Relaxed structures from a DFT study of Ag at the Σ7 (321)[-111] symmetric tilt grain boundary in fcc Ir

They can include metastable forms and reference structures, such as a clean host or a free molecule. Learned potentials proposed many of the starting structures, and made any amorphous part.

A periodic cell (1 Ag and 143 Ir atoms), relaxed in r2SCAN with the first 24 atoms held:
144
Lattice="8.8796 -4.1531 0 2.2199 8.3061 0 0 0 25.2326" pbc="T T T"
Ir 6.044 -2.515 0.535
Ir 3.824 1.638 0.535
Ir 1.605 5.791 0.535
Ir 3.997 -0.877 0.887
Ir 1.778 3.276 0.887
Ir 8.437 3.276 0.887
Ir 1.645 0.376 1.403
Ir 8.305 0.376 1.403
Ir 6.084 4.529 1.403
Ir 8.294 -2.226 1.959
Ir 6.074 1.927 1.959
Ir 3.854 6.08 1.959
Ir 4.964 -2.226 23.273
Ir 2.744 1.927 23.273
Ir 9.404 1.927 23.273
Ir 4.974 0.376 23.83
Ir 2.755 4.529 23.83
Ir 9.414 4.529 23.83
Ir 7.328 -0.877 24.346
Ir 5.107 3.276 24.346
Ir 2.888 7.429 24.346
Ir 0.495 1.638 24.697
Ir 7.154 1.638 24.697
Ir 4.934 5.791 24.697
Ir 6.107 -0.74 2.471
Ir 3.889 3.412 2.473
Ir 10.548 3.414 2.47
Ir 3.875 0.732 2.975
Ir 1.655 4.885 2.974
Ir 8.315 4.885 2.974
Ir 1.654 2.221 3.474
Ir 8.315 2.218 3.473
Ir 6.096 6.371 3.473
Ir 1.671 -0.442 3.997
Ir 8.327 -0.444 3.992
Ir 6.108 3.712 3.994
Ir 8.323 -3.115 4.5
Ir 6.101 1.035 4.501
Ir 3.885 5.192 4.503
Ir 6.112 -1.639 5.045
Ir 3.9 2.516 5.044
Ir 10.551 2.514 5.038
Ir 1.67 3.987 5.544
Ir 8.331 3.995 5.545
Ir 3.892 -0.163 5.55
Ir 1.661 1.328 6.03
Ir 8.317 1.329 6.028
Ir 6.1 5.48 6.035
Ir 8.336 -1.327 6.582
Ir 6.106 2.816 6.576
Ir 3.89 6.981 6.593
Ir 10.545 4.325 7.025
Ir 6.106 0.159 7.065
Ir 3.886 4.313 7.063
Ir 1.661 5.757 7.538
Ir 6.114 -2.524 7.58
Ir 3.882 1.637 7.572
Ir 3.893 -1.04 8.116
Ir 1.673 3.117 8.112
Ir 8.286 3.101 8.095
Ir 1.704 0.462 8.603
Ir 8.332 0.461 8.622
Ir 6.109 4.593 8.617
Ir 8.336 -2.176 9.143
Ir 6.113 1.934 9.141
Ir 3.928 6.065 9.132
Ir 6.116 -0.734 9.643
Ir 3.893 3.419 9.639
Ag 10.557 3.417 9.583
Ir 3.889 0.74 10.15
Ir 8.295 4.917 10.143
Ir 1.661 4.876 10.172
Ir 1.7 2.22 10.661
Ir 8.31 2.2 10.697
Ir 6.133 6.381 10.669
Ir 8.353 -0.395 11.22
Ir 6.137 3.778 11.221
Ir 1.717 -0.346 11.268
Ir 6.01 0.886 11.728
Ir 3.792 5.043 11.712
Ir 8.225 -3.293 11.768
Ir 6.171 -1.634 12.086
Ir 3.956 2.522 12.082
Ir 10.639 2.507 12.079
Ir 9.498 -1.629 13.16
Ir 7.276 2.521 13.169
Ir 5.066 6.667 13.168
Ir 2.678 0.891 13.524
Ir 9.33 0.895 13.525
Ir 7.113 5.037 13.515
Ir 5.022 -0.375 14.024
Ir 2.795 3.774 14.023
Ir 9.458 3.772 14.02
Ir 7.242 -1.926 14.579
Ir 5.023 2.228 14.577
Ir 2.801 6.381 14.574
Ir 0.554 0.743 15.092
Ir 7.213 0.742 15.096
Ir 4.994 4.895 15.094
Ir 2.784 -0.734 15.602
Ir 9.442 -0.733 15.599
Ir 7.222 3.421 15.603
Ir 5.006 -2.217 16.096
Ir 2.783 1.936 16.097
Ir 9.444 1.936 16.097
Ir 4.994 0.445 16.62
Ir 2.774 4.598 16.618
Ir 9.433 4.597 16.619
Ir 7.218 -1.038 17.127
Ir 4.997 3.115 17.126
Ir 2.779 7.268 17.125
Ir 0.55 1.638 17.662
Ir 7.209 1.638 17.665
Ir 4.99 5.791 17.665
Ir 2.771 0.16 18.171
Ir 9.432 0.16 18.171
Ir 7.212 4.313 18.172
Ir 5.004 -1.328 18.655
Ir 2.784 2.825 18.655
Ir 9.444 2.825 18.654
Ir 7.207 -2.826 19.2
Ir 4.987 1.328 19.202
Ir 2.767 5.481 19.201
Ir 0.559 -0.159 19.686
Ir 7.219 -0.16 19.686
Ir 4.999 3.994 19.686
Ir 9.441 -1.637 20.192
Ir 7.221 2.516 20.193
Ir 5.001 6.668 20.193
Ir 2.773 1.038 20.729
Ir 9.433 1.038 20.73
Ir 7.213 5.191 20.73
Ir 4.997 -0.443 21.237
Ir 2.778 3.71 21.237
Ir 9.438 3.709 21.237
Ir 7.206 -1.935 21.762
Ir 4.986 2.218 21.763
Ir 2.766 6.371 21.763
Ir 0.546 0.733 22.258
Ir 7.207 0.733 22.258
Ir 4.987 4.886 22.258
Ir 2.779 -0.741 22.761
Ir 9.438 -0.741 22.762
Ir 7.218 3.412 22.762

A slab (1 Ag and 143 Ir atoms), relaxed in r2SCAN with the first 24 atoms held:
144
Lattice="8.8796 -4.1531 0 2.2199 8.3061 0 0 0 37.08" pbc="T T F"
Ir 4.966 -2.221 16.586
Ir 2.746 1.932 16.586
Ir 9.406 1.932 16.586
Ir 4.966 0.387 17.135
Ir 2.747 4.539 17.135
Ir 9.406 4.539 17.135
Ir 7.329 -0.869 17.655
Ir 5.109 3.284 17.655
Ir 2.889 7.437 17.655
Ir 0.492 1.646 18.005
Ir 7.152 1.646 18.005
Ir 4.932 5.799 18.005
Ir 6.042 -2.507 19.076
Ir 3.822 1.646 19.076
Ir 1.602 5.799 19.076
Ir 3.999 -0.869 19.426
Ir 1.779 3.284 19.426
Ir 8.438 3.284 19.426
Ir 1.636 0.387 19.946
Ir 8.297 0.386 19.946
Ir 6.076 4.539 19.946
Ir 8.296 -2.221 20.495
Ir 6.076 1.932 20.495
Ir 3.856 6.085 20.495
Ir 9.526 -1.605 6.496
Ir 7.306 2.548 6.496
Ir 5.086 6.701 6.496
Ir 2.789 1.036 6.933
Ir 9.449 1.036 6.933
Ir 7.229 5.189 6.933
Ir 4.99 -0.463 7.405
Ir 2.77 3.69 7.405
Ir 9.429 3.69 7.405
Ir 7.229 -1.944 7.844
Ir 5.009 2.21 7.844
Ir 2.789 6.363 7.844
Ir 0.527 0.702 8.302
Ir 7.187 0.702 8.302
Ir 4.967 4.855 8.302
Ir 2.758 -0.736 8.905
Ir 9.417 -0.736 8.905
Ir 7.197 3.417 8.906
Ir 5.003 -2.207 9.434
Ir 2.783 1.946 9.434
Ir 9.443 1.946 9.434
Ir 5.009 0.461 9.933
Ir 2.789 4.614 9.933
Ir 9.449 4.614 9.933
Ir 7.226 -1.017 10.425
Ir 5.006 3.137 10.425
Ir 2.787 7.29 10.425
Ir 0.546 1.647 10.956
Ir 7.206 1.647 10.956
Ir 4.986 5.8 10.956
Ir 2.767 0.162 11.446
Ir 9.426 0.162 11.446
Ir 7.206 4.315 11.446
Ir 4.996 -1.328 11.952
Ir 2.776 2.825 11.952
Ir 9.436 2.825 11.952
Ir 7.205 -2.829 12.494
Ir 4.985 1.325 12.494
Ir 2.765 5.478 12.494
Ir 0.56 -0.158 12.984
Ir 7.22 -0.159 12.984
Ir 5 3.995 12.984
Ir 9.44 -1.636 13.5
Ir 7.22 2.517 13.5
Ir 5 6.67 13.5
Ir 2.777 1.043 14.032
Ir 9.437 1.043 14.032
Ir 7.217 5.196 14.032
Ir 4.998 -0.442 14.543
Ir 2.778 3.711 14.543
Ir 9.438 3.711 14.543
Ir 7.205 -1.934 15.062
Ir 4.985 2.219 15.062
Ir 2.765 6.372 15.062
Ir 0.547 0.732 15.56
Ir 7.207 0.732 15.559
Ir 4.987 4.885 15.56
Ir 2.777 -0.742 16.06
Ir 9.436 -0.742 16.059
Ir 7.217 3.411 16.059
Ir 6.107 -0.742 21.023
Ir 3.886 3.411 21.022
Ir 10.547 3.411 21.02
Ir 3.875 0.733 21.522
Ir 1.659 4.886 21.523
Ir 8.319 4.886 21.52
Ir 1.654 2.219 22.022
Ir 8.314 2.219 22.017
Ir 6.094 6.373 22.019
Ir 1.669 -0.44 22.54
Ir 8.328 -0.443 22.536
Ir 6.108 3.713 22.536
Ir 6.107 1.043 23.046
Ir 8.325 -3.117 23.064
Ir 3.886 5.197 23.051
Ir 6.108 -1.635 23.58
Ir 3.889 2.518 23.58
Ir 10.547 2.516 23.581
Ir 3.887 -0.157 24.098
Ir 1.67 3.998 24.095
Ir 8.324 3.993 24.092
Ir 1.656 1.332 24.599
Ir 8.318 1.326 24.584
Ir 6.094 5.479 24.587
Ir 8.325 -1.326 25.13
Ir 6.102 2.828 25.122
Ir 3.886 6.983 25.13
Ir 6.097 0.16 25.625
Ir 3.877 4.321 25.637
Ir 10.535 4.315 25.632
Ir 6.097 -2.511 26.122
Ir 3.885 1.651 26.127
Ir 1.661 5.806 26.131
Ir 3.895 -1.02 26.656
Ir 1.676 3.132 26.659
Ir 8.333 3.138 26.654
Ir 8.341 0.47 27.132
Ir 1.671 0.461 27.156
Ir 6.124 4.616 27.151
Ir 8.334 -2.212 27.644
Ir 6.096 1.935 27.637
Ir 3.877 6.113 27.666
Ir 6.095 -0.738 28.161
Ir 3.863 3.416 28.169
Ir 10.522 3.414 28.208
Ir 1.659 4.882 28.737
Ir 3.853 0.703 28.762
Ir 8.318 4.855 28.77
Ir 8.298 2.193 29.177
Ir 1.687 2.209 29.258
Ir 6.128 6.377 29.255
Ir 1.666 -0.477 29.681
Ir 8.343 -0.432 29.661
Ir 6.112 3.682 29.674
Ir 8.356 -3.032 30.129
Ir 6.104 1.031 30.144
Ir 3.984 5.159 30.119
Ir 6.206 -1.58 30.578
Ir 3.979 2.549 30.583
Ag 10.543 2.502 30.905

A slab (1 Ag and 144 Ir atoms), relaxed in r2SCAN with the first 24 atoms held:
145
Lattice="8.8796 -4.1531 0 2.2199 8.3061 0 0 0 37.08" pbc="T T F"
Ir 4.966 -2.221 16.586
Ir 2.746 1.932 16.586
Ir 9.406 1.932 16.586
Ir 4.966 0.387 17.135
Ir 2.747 4.539 17.135
Ir 9.406 4.539 17.135
Ir 7.329 -0.869 17.655
Ir 5.109 3.284 17.655
Ir 2.889 7.437 17.655
Ir 0.492 1.646 18.005
Ir 7.152 1.646 18.005
Ir 4.932 5.799 18.005
Ir 6.042 -2.507 19.076
Ir 3.822 1.646 19.076
Ir 1.602 5.799 19.076
Ir 3.999 -0.869 19.426
Ir 1.779 3.284 19.426
Ir 8.438 3.284 19.426
Ir 1.636 0.387 19.946
Ir 8.297 0.386 19.946
Ir 6.076 4.539 19.946
Ir 8.296 -2.221 20.495
Ir 6.076 1.932 20.495
Ir 3.856 6.085 20.495
Ag 2.868 5.485 5.307
Ir 9.524 -1.602 6.483
Ir 7.302 2.554 6.497
Ir 5.095 6.675 6.478
Ir 2.795 1.024 6.928
Ir 9.422 1.032 6.91
Ir 7.22 5.193 6.931
Ir 4.993 -0.456 7.4
Ir 2.787 3.664 7.394
Ir 9.423 3.702 7.403
Ir 7.228 -1.937 7.842
Ir 5.012 2.207 7.841
Ir 2.785 6.388 7.879
Ir 0.528 0.72 8.301
Ir 7.199 0.708 8.314
Ir 4.975 4.86 8.32
Ir 2.763 -0.726 8.904
Ir 9.42 -0.732 8.902
Ir 7.199 3.418 8.91
Ir 5.005 -2.202 9.431
Ir 9.441 1.947 9.431
Ir 2.784 1.951 9.429
Ir 5.008 0.461 9.933
Ir 2.788 4.609 9.935
Ir 9.449 4.616 9.929
Ir 7.226 -1.017 10.425
Ir 5.006 3.135 10.425
Ir 2.785 7.283 10.409
Ir 0.546 1.645 10.957
Ir 7.205 1.648 10.958
Ir 4.987 5.799 10.952
Ir 9.427 0.162 11.445
Ir 7.207 4.317 11.447
Ir 2.765 0.16 11.453
Ir 4.997 -1.328 11.951
Ir 2.777 2.822 11.953
Ir 9.436 2.828 11.957
Ir 7.206 -2.827 12.494
Ir 4.985 1.324 12.495
Ir 2.766 5.481 12.496
Ir 0.56 -0.157 12.986
Ir 7.22 -0.158 12.984
Ir 5 3.994 12.985
Ir 9.44 -1.636 13.499
Ir 7.22 2.517 13.5
Ir 5 6.668 13.499
Ir 2.776 1.04 14.028
Ir 9.437 1.042 14.03
Ir 7.217 5.196 14.031
Ir 4.998 -0.443 14.543
Ir 2.778 3.71 14.54
Ir 9.437 3.71 14.539
Ir 7.205 -1.934 15.063
Ir 4.985 2.219 15.061
Ir 2.765 6.372 15.059
Ir 0.546 0.733 15.564
Ir 7.207 0.732 15.56
Ir 4.987 4.886 15.559
Ir 2.777 -0.742 16.06
Ir 9.437 -0.742 16.059
Ir 7.216 3.411 16.06
Ir 6.107 -0.742 21.022
Ir 3.887 3.411 21.022
Ir 10.546 3.411 21.021
Ir 3.877 0.732 21.521
Ir 1.657 4.885 21.522
Ir 8.317 4.885 21.522
Ir 1.655 2.219 22.019
Ir 8.315 2.219 22.019
Ir 6.095 6.372 22.019
Ir 1.668 -0.442 22.538
Ir 8.328 -0.442 22.538
Ir 6.108 3.711 22.538
Ir 8.327 -3.11 23.049
Ir 6.107 1.043 23.049
Ir 3.887 5.196 23.049
Ir 6.11 -1.636 23.581
Ir 3.89 2.517 23.581
Ir 10.55 2.517 23.581
Ir 3.89 -0.159 24.097
Ir 1.67 3.994 24.097
Ir 8.33 3.995 24.097
Ir 1.655 1.324 24.587
Ir 8.315 1.325 24.587
Ir 6.095 5.478 24.587
Ir 8.326 -1.328 25.129
Ir 6.106 2.825 25.129
Ir 3.886 6.978 25.129
Ir 6.096 0.162 25.635
Ir 3.877 4.315 25.635
Ir 10.536 4.315 25.635
Ir 6.096 -2.506 26.125
Ir 3.876 1.647 26.125
Ir 1.656 5.8 26.125
Ir 3.896 -1.017 26.656
Ir 1.677 3.136 26.656
Ir 8.336 3.136 26.656
Ir 1.68 0.461 27.148
Ir 8.339 0.461 27.148
Ir 6.119 4.614 27.148
Ir 8.333 -2.207 27.647
Ir 6.113 1.946 27.647
Ir 3.893 6.099 27.647
Ir 6.087 -0.736 28.175
Ir 3.867 3.417 28.175
Ir 10.527 3.417 28.175
Ir 3.857 0.702 28.779
Ir 1.637 4.855 28.779
Ir 8.297 4.855 28.779
Ir 1.679 2.209 29.237
Ir 8.339 2.21 29.237
Ir 6.119 6.363 29.237
Ir 1.66 -0.463 29.676
Ir 8.319 -0.463 29.677
Ir 6.099 3.69 29.677
Ir 8.339 -3.117 30.148
Ir 6.119 1.036 30.148
Ir 3.899 5.189 30.148
Ir 6.196 -1.605 30.585
Ir 3.976 2.548 30.585
Ir 10.636 2.548 30.585

A slab (1 Ag and 143 Ir atoms), relaxed in r2SCAN with the first 24 atoms held:
144
Lattice="8.8796 -4.1531 0 2.2199 8.3061 0 0 0 37.08" pbc="T T F"
Ir 4.966 -2.221 16.586
Ir 2.746 1.932 16.586
Ir 9.406 1.932 16.586
Ir 4.966 0.387 17.135
Ir 2.747 4.539 17.135
Ir 9.406 4.539 17.135
Ir 7.329 -0.869 17.655
Ir 5.109 3.284 17.655
Ir 2.889 7.437 17.655
Ir 0.492 1.646 18.005
Ir 7.152 1.646 18.005
Ir 4.932 5.799 18.005
Ir 6.042 -2.507 19.076
Ir 3.822 1.646 19.076
Ir 1.602 5.799 19.076
Ir 3.999 -0.869 19.426
Ir 1.779 3.284 19.426
Ir 8.438 3.284 19.426
Ir 1.636 0.387 19.946
Ir 8.297 0.386 19.946
Ir 6.076 4.539 19.946
Ir 8.296 -2.221 20.495
Ir 6.076 1.932 20.495
Ir 3.856 6.085 20.495
Ir 9.525 -1.605 6.496
Ir 7.305 2.548 6.496
Ir 5.085 6.701 6.496
Ir 2.788 1.036 6.933
Ir 9.448 1.036 6.933
Ir 7.228 5.189 6.933
Ir 4.989 -0.463 7.405
Ir 2.769 3.69 7.405
Ir 9.428 3.69 7.405
Ir 7.228 -1.943 7.844
Ir 5.008 2.21 7.844
Ir 2.789 6.363 7.844
Ir 0.526 0.702 8.302
Ir 7.186 0.702 8.301
Ir 4.966 4.855 8.302
Ir 2.757 -0.736 8.905
Ir 9.416 -0.736 8.905
Ir 7.197 3.417 8.905
Ir 5.003 -2.207 9.434
Ir 2.783 1.946 9.434
Ir 9.442 1.946 9.434
Ir 5.009 0.461 9.933
Ir 2.789 4.614 9.933
Ir 9.448 4.614 9.933
Ir 7.226 -1.016 10.425
Ir 5.006 3.136 10.425
Ir 2.786 7.29 10.425
Ir 0.546 1.647 10.956
Ir 7.205 1.647 10.956
Ir 4.986 5.8 10.956
Ir 2.766 0.162 11.446
Ir 9.426 0.162 11.446
Ir 7.206 4.315 11.446
Ir 4.996 -1.328 11.952
Ir 2.776 2.825 11.952
Ir 9.435 2.825 11.952
Ir 7.204 -2.829 12.494
Ir 4.984 1.325 12.494
Ir 2.764 5.478 12.494
Ir 0.559 -0.158 12.984
Ir 7.219 -0.159 12.985
Ir 4.999 3.995 12.984
Ir 9.439 -1.636 13.5
Ir 7.219 2.517 13.499
Ir 5 6.67 13.499
Ir 2.777 1.043 14.032
Ir 9.436 1.043 14.032
Ir 7.217 5.196 14.031
Ir 4.998 -0.442 14.543
Ir 2.778 3.711 14.542
Ir 9.438 3.711 14.542
Ir 7.205 -1.934 15.062
Ir 4.985 2.219 15.062
Ir 2.765 6.372 15.062
Ir 0.547 0.732 15.559
Ir 7.207 0.732 15.56
Ir 4.987 4.885 15.559
Ir 2.777 -0.742 16.059
Ir 9.437 -0.742 16.059
Ir 7.217 3.411 16.059
Ir 6.108 -0.742 21.021
Ir 3.886 3.413 21.023
Ir 10.547 3.412 21.022
Ir 3.877 0.733 21.521
Ir 1.658 4.888 21.523
Ir 8.316 4.885 21.519
Ir 1.655 2.222 22.02
Ir 8.316 2.216 22.029
Ir 6.095 6.373 22.015
Ir 1.669 -0.442 22.537
Ir 8.329 -0.439 22.539
Ir 6.106 3.711 22.539
Ir 8.327 -3.108 23.047
Ir 6.103 1.043 23.045
Ir 3.886 5.197 23.049
Ir 6.113 -1.635 23.582
Ir 3.889 2.515 23.581
Ir 10.553 2.529 23.591
Ir 3.89 -0.161 24.095
Ir 1.671 3.997 24.1
Ir 8.33 4 24.092
Ir 1.656 1.326 24.585
Ir 8.318 1.33 24.586
Ir 6.097 5.475 24.583
Ir 8.33 -1.325 25.134
Ir 6.108 2.824 25.126
Ir 3.898 6.977 25.131
Ir 6.102 0.166 25.627
Ir 3.881 4.309 25.633
Ir 10.539 4.307 25.628
Ir 6.106 -2.499 26.12
Ir 3.881 1.639 26.124
Ir 1.657 5.797 26.128
Ir 8.339 3.133 26.65
Ir 3.883 -1.029 26.651
Ir 1.669 3.139 26.671
Ir 1.678 0.461 27.147
Ir 6.127 4.611 27.147
Ir 8.33 0.435 27.18
Ir 8.337 -2.19 27.651
Ir 6.141 1.934 27.654
Ir 3.889 6.098 27.652
Ir 6.09 -0.749 28.147
Ir 3.885 3.41 28.171
Ir 10.523 3.439 28.17
Ir 1.656 4.866 28.724
Ir 3.852 0.691 28.785
Ir 8.308 4.884 28.785
Ir 1.7 2.199 29.209
Ir 8.338 2.218 29.218
Ir 6.118 6.361 29.239
Ir 1.65 -0.449 29.674
Ir 6.123 3.703 29.667
Ir 8.309 -3.081 30.146
Ir 6.118 0.991 30.163
Ir 3.895 5.17 30.155
Ir 6.3 -1.491 30.529
Ag 8.737 -0.249 30.584
Ir 4.038 2.537 30.571
Ir 10.64 2.524 30.555
